Task: estimate the r2SCAN, by a search for non-collinear orders result for Mn3Ir [P63/mmc].
Answer: net moment with spins free to turn 0.00 μB per formula unit

Task: estimate the r2SCAN, by a search for non-collinear orders result for pyrochlore yttrium ruthenate.
Answer: net moment with spins free to turn 0.00 μB per formula unit

Q: What does r2SCAN, by a search for non-collinear orders give for LuZnFeO4 [R3m]?
A: The net moment with spins free to turn is 0.00 μB per formula unit.

Task: estimate the r2SCAN, by a search for non-collinear orders result for Sc2Mn3Ir [C2/m].
Answer: net moment with spins free to turn 2.34 μB per formula unit

Task: estimate the r2SCAN, by a search for non-collinear orders result for MnCr2O4 [Fd-3m].
Answer: net moment with spins free to turn 0.20 μB per formula unit

Task: estimate the r2SCAN, by a search for non-collinear orders result for MnPt5 [Cmmm].
Answer: net moment with spins free to turn 0.00 μB per formula unit

Task: estimate the r2SCAN, by a search for non-collinear orders result for h-thulium manganite (remark: 4f moments left out).
Answer: net moment with spins free to turn 0.00 μB per formula unit

Q: What does r2SCAN, by a search for non-collinear orders give for MnIr5 [C2/m]?
A: The net moment with spins free to turn is 0.00 μB per formula unit.